Computed values

Within r2SCAN, Hf2GeSi (P21/m) is found to have a mean interband ε2 from 800 to 2500 nm of 42. LaRuSn (Pnma) was studied in r2SCAN, where its resistivity times mean free path along worst axis equals 26.3 ×10⁻¹⁶ Ω m². La2Ir5Si4 (Fmmm) was studied in r2SCAN, where its mean Bader charge (La) equals 1.68 e, its mean Bader charge (Ir) equals -1.47 e and its mean Bader charge (Si) equals 1.00 e. Ba2YBi2 (Ibam) was studied in HSE06, where its computed band gap equals 0.00 eV. Tl3CrS3 (P21/m) was studied in r2SCAN+rVV10, where its band centre from the valence band top (filled shells, S 3p) equals -2.90 eV. Within r2SCAN, AgAu7Ga3 (C2/m) is found to have a formation energy of -0.06 eV/atom. Within r2SCAN, Sc4Al3 (P6/mmm) is found to have a nearest neighbours (Sc–Sc) of 2.65 Å, a nearest neighbours (Al–Al) of 2.74 Å and a nearest neighbours (Sc–Al) of 3.04 Å. Hf2AlSi2 (Immm) was studied in r2SCAN, where its elastic constant (C11) equals 244 GPa, its elastic constant (C12) equals 119 GPa, its elastic constant (C13) equals 98.4 GPa, its elastic constant (C22) equals 201 GPa, its elastic constant (C23) equals 83.5 GPa and its elastic constant (C33) equals 299 GPa. Within r2SCAN, Ba2Mg3F10 (C2/m) is found to have a mean Bader charge (Ba) of 1.74 e, a mean Bader charge (Mg) of 1.79 e and a mean Bader charge (F) of -0.88 e. Ca2Mg2Cu (Ibam) was studied in r2SCAN, where its colour CIELAB (L*) equals 91, its colour CIELAB (a*) equals 0.00, its colour CIELAB (b*) equals 4 and its colour CIELAB (C*) equals 4. Cr6AlGe (Pm-3) was studied in r2SCAN, where its field gradient's asymmetry (Ge) equals 0.00, its quadrupole coupling size (Ge) equals 3.40 MHz and its highest NQR line (Ge) equals 0.566 MHz. Within r2SCAN, YAgAu (I4mm) is found to have a nearest neighbours (Y–Ag) of 2.96 Å and a nearest neighbours (Y–Au) of 3.01 Å.